the gas-phase dissociation CrCp(CO)2(NO) → CrCp(CO)(NO) + CO was studied in ωB97M-V//ωB97X-D3(BJ) (remark: not checked against measurements; far from the other functionals; the double hybrid and the other functionals disagree; spin-contaminated), where its ΔE_diss(0 K) equals 1.13 eV. Within r2SCAN, an In atom (bonded to 4 O at 2.02 to 2.08 Å) in amorphous In-Ga-Zn oxide (In:Ga:Zn = 2:3:1) (defect-free, quenched sample 7) (remark: such values missed their lab check, which had only other elements; a learned potential made the glass; the sign means little, as η is near 1) is found to have a ¹¹⁵In quadrupolar coupling constant C_Q of -115 MHz and a η (EFG) of 0.93.